First-principles data

compound & case & functional & remark & initial-state chemical shift of the Zn 1s binding energy from its mean in the defect-free film [eV] & Zn 1s binding energy shift in the initial-state approximation, relative to the same atom without the defect [eV] \\
\hline
low-density a-InGaZnO4 model with ρ = 4.75 g·cm⁻³ & Zn atom (bonded to 3 O; 3.62 Å from the defect) at an O vacancy holding one H (charge +1; as H on metal; the missing O was bonded to 3 In; nearest metals In at 2.0 Å, In at 2.2 Å, In at 2.3 Å, Ga at 3.2 Å and Zn at 3.6 Å) & DFT (r2SCAN) & not checked against measurements; a learned potential made the glass; without the cell's charged background, about 0.2 eV higher per unit of positive charge; with the core hole its sign may differ & 0.72 & 0.13 \\